transition-state theory on HSE06//r²SCAN+rVV10 with r²SCAN+rVV10's prefactor gives an isolated Cu atom on a single WS2 layer (remark: the same calculation in r2SCAN+rVV10 missed its lab check on barriers) a single-path hopping rate in the most favorable direction at 25 °C of 7e+10 s⁻¹ and a single-path hopping rate in the most favorable direction at 100 °C of 1.6e+11 s⁻¹.
transition-state theory on RPBE with r²SCAN+rVV10's prefactor gives a single vanadium atom on the (100) face of gold (remark: the same calculation in r2SCAN+rVV10 missed its lab check on barriers) a single-path hopping rate in the most favorable direction at 25 °C of 0.013 s⁻¹, a single-path hopping rate in the most favorable direction at 100 °C of 12 s⁻¹, a single-path hopping rate in the most favorable direction at 250 °C of 26000 s⁻¹ and a single-path hopping rate in the most favorable direction at 400 °C of 1.8e+06 s⁻¹.
transition-state theory on rev-vdW-DF2 with r²SCAN+rVV10's prefactor gives an isolated Pt atom on H–Si(111) with one H bonded to every outermost Si atom (remark: the same calculation in r2SCAN+rVV10 missed its lab check on barriers; it lies within the top layers, so is no ordinary adatom; the saddle lies beneath the surface) a single-path hopping rate in the most favorable direction at 25 °C of 700000 s⁻¹, a single-path hopping rate in the most favorable direction at 100 °C of 1.5e+07 s⁻¹, a single-path hopping rate in the most favorable direction at 250 °C of 5e+08 s⁻¹ and a single-path hopping rate in the most favorable direction at 400 °C of 3.5e+09 s⁻¹.
transition-state theory on PBEsol with r²SCAN+rVV10's prefactor gives a single Zn adatom on Ag(100) (remark: the same calculation in r2SCAN+rVV10 missed its lab check on barriers) a single-path hopping rate in the most favorable direction at 25 °C of 600000 s⁻¹, a single-path hopping rate in the most favorable direction at 100 °C of 1.4e+07 s⁻¹, a single-path hopping rate in the most favorable direction at 250 °C of 5.4e+08 s⁻¹ and a single-path hopping rate in the most favorable direction at 400 °C of 4e+09 s⁻¹.
transition-state theory on r²SCAN+rVV10 gives one adsorbed Au atom on a (111)-oriented Ir substrate compressed by 1.5% along both in-plane directions (remark: not checked against measurements) a single-path hopping rate in the most favorable direction at 25 °C of 2.4e+09 s⁻¹, a single-path hopping rate in the most favorable direction at 100 °C of 8.3e+09 s⁻¹ and a single-path hopping rate in the most favorable direction at 250 °C of 3.5e+10 s⁻¹.
transition-state theory on PBEsol with r²SCAN+rVV10's prefactor gives a single antimony atom on the (211) face of molybdenum (remark: the same calculation in r2SCAN+rVV10 missed its lab check on barriers) a single-path hopping rate in the most favorable direction at 25 °C of 8200 s⁻¹, a single-path hopping rate in the most favorable direction at 100 °C of 390000 s⁻¹, a single-path hopping rate in the most favorable direction at 250 °C of 3.1e+07 s⁻¹ and a single-path hopping rate in the most favorable direction at 400 °C of 3.6e+08 s⁻¹.